DFT results

AlBP2 (Cm, #8) / PBEsol / volume 15.7 Å³ per atom